First-principles data

[r²SCAN+rVV10] Ti3Pb2O8 [No. 12]: electron polaron level below the CBM = 0.97 eV, self-trapping energy of the electron polaron = 0.34 eV
[DFT (r2SCAN)] Al2Ge2O7 [C2/c]: electron polaron level below the CBM = 2.26 eV, self-trapping energy of the electron polaron = 0.06 eV, energy gain from electron self-localization on a metal or metalloid atom = 0.06 eV
[DFT (r2SCAN)] ZrHf7O16 [No. 119]: electron polaron level below the CBM = 1.82 eV, self-trapping energy of the electron polaron = 0.77 eV, energy level below the CBM of an electron self-trapped on Zr = 1.82 eV
[DFT (r2SCAN)] BiAlTeO6 [P312]: electron polaron level below the CBM = 2.15 eV, self-trapping energy of the electron polaron = 0.78 eV
[DFT (r2SCAN)] scheelite-type strontium molybdate [No. 88]: electron polaron level below the CBM = 1.76 eV, self-trapping energy of the electron polaron = 0.76 eV, energy gain from electron self-localization on a metal or metalloid atom = 0.76 eV
[DFT (r2SCAN)] Ba4Ti3O10 [Fmm2]: electron polaron level below the CBM = 1.19 eV, self-trapping energy of the electron polaron = 0.37 eV, energy level below the CBM of an electron self-trapped on Ti = 1.19 eV
[DFT (r2SCAN)] GaY3O6 [No. 36]: electron polaron level below the CBM = 2.23 eV, self-trapping energy of the electron polaron = 0.46 eV, energy level below the CBM of an electron self-trapped on Y = 0.00 eV
[DFT (r2SCAN)] MoSc2O6 [No. 136]: electron polaron level below the CBM = 1.28 eV, self-trapping energy of the electron polaron = 0.51 eV, energy gain from electron self-localization on a metal or metalloid atom = 0.51 eV